DFT results

| Compound | Symmetry | Method | ΔE_f [eV per atom] |
|---|---|---|---|
| LaGe4C4 | P-6m2 | PBEsol+D3(BJ) | 0.81 |